Task: estimate the DFT-r2SCAN result for a carbon–oxygen defect pair (C_{B}–O_{N}) in boron nitride (F-43m).
Answer: pair binding energy for C_{B}^{+1} + O_{N}^{+1} -> (C_{B}-O_{N})^{+2} (energy released on pairing) -1.52 eV, pair binding energy for C_{B}^{0} + O_{N}^{+1} -> (C_{B}-O_{N})^{+1} (energy released on pairing) 1.77 eV, pair binding energy for C_{B}^{-1} + O_{N}^{+1} -> (C_{B}-O_{N})^{0} (energy released on pairing) 2.63 eV and pair binding energy for C_{B}^{-1} + O_{N}^{0} -> (C_{B}-O_{N})^{-1} (energy released on pairing) 2.51 eV

Task: estimate the r2SCAN+U result for the Zn3V4P6O24 (001) surface (P-1) (terminated by O over V, O and P).
Answer: local moment on the vanadium atoms nearest the surface 1.43 Bohr magnetons

Task: estimate the r2SCAN with HSE06 band edges result for N on Ge's site in zinc-blende GeSi (F-43m).
Answer: acceptor ionization energy (0/−1) 0.62 eV and (0/−1) level's depth below the conduction band minimum 0.48 eV

Q: What does r2SCAN with HSE06 band edges give for nitrogen replacing oxygen (N_{O}) in TiHf7O16 (P1) (site 1a at 0.88 0.13 0.76) (remark: further charges may be stable)?
A: The FWHM at room temperature of the luminescence from electron capture by a centre of charge 0 is 0.68 eV.

Q: What does DFT-r2SCAN give for the Ga2ZrHf3 (001) surface (Fmm2) (terminated by Hf over 2 Ga and, on the other side, terminated by 2 Hf over Zr)?
A: The surface energy γ̄ (mean of top and bottom surfaces) is 2.18 J m⁻² and the mean surface stress (fxx + fyy)/2 (tension positive) is 1.0 N/m.

Task: estimate the r2SCAN+U result for the CoCa2SbO6 (10-1) surface (P2_1/c) (terminated by 2 O over O).
Answer: outward shift δz of outer O atoms with respect to mid-slab -0.19 Å

Task: estimate the DFT-HSE06 result for the AlZnLa3S7 (11-20) surface (P6_3) (terminated by La over S, from the bulk band edges).
Answer: valence band maximum below the vacuum level 4.8 eV

Task: estimate the DFT-HSE06 result for the C7H6CuMo2N4O7 (011) surface (P-1) (terminated by O (out of OH2) over 2 H (out of OH2) and N, from the bulk band edges).
Answer: valence band maximum below the vacuum level 8.0 eV

Task: estimate the r2SCAN+rVV10 result for the cubic antiperovskite BiSr3N (110) surface (terminated by half a layer of Sr over SrBiN) (remark: The ionisation energy lies outside the usual range, so it may be wrong).
Answer: unoccupied surface-state depth (Ec − Ess) 0.36 eV and isotropic surface stress f (tensile positive) 0.5 N/m

Q: What does r2SCAN+U give for the Ni2La2O5 (001) surface (C2/c) (terminated by half a layer of O over half a layer of O and 2 Ni, from the bulk band edges)?
A: The valence band maximum below the vacuum level is 5.1 eV.

Task: estimate the r2SCAN+rVV10 result for the neutral cadmium vacancy (V_{Cd}) in GaCd2AgTe4 (I-42m) (Cd-rich).
Answer: formation energy before geometry optimization 2.78 eV and change in net magnetisation 0.0 Bohr magnetons

Q: What does DFT-HSE06 give for the Sn2TeSe3 (20-1) surface (Pm) (terminated by Sn over Se, Se, Sn and Te, from the bulk band edges)?
A: The valence band maximum below the vacuum level is 5.5 eV.

Q: What does r2SCAN+rVV10 with HSE06 band edges give for a mercury-on-cadmium antisite defect (Hg_{Cd}) in Cd7HgTe8 (F-43m) (site 24g at 0.0 0.25 0.25, in the growth that favours it most)?
A: The E_f(q = +2, EF = E_VBM) is 0.50 eV and the E_f(q = 0, EF = E_VBM) is 0.02 eV.

Q: What does DFT-r2SCAN give for the FeCu2GeSe4 (001) surface (I-42m) (terminated by half a layer of Cu over 2 Se)?
A: The outward shift δz of outer Cu atoms with respect to mid-slab is -1.23 Å.

Task: estimate the DFT-r2SCAN result for the (001) surface of Sr2MnO3Cl (P4/nmm) (ending in Cl over Sr).
Answer: surface energy 0.1 J m⁻²

Q: What does DFT-HSE06 give for Ag on Zn's site next to interstitial Li in wurtzite ZnO (P63mc)?
A: The pair binding energy for Ag_{Zn}^{0} + Li_{i}^{+1} -> (Ag_{Zn}-Li_{i})^{+1} (energy released on pairing) is 0.31 eV and the pair binding energy for Ag_{Zn}^{-1} + Li_{i}^{+1} -> (Ag_{Zn}-Li_{i})^{0} (energy released on pairing) is 0.83 eV.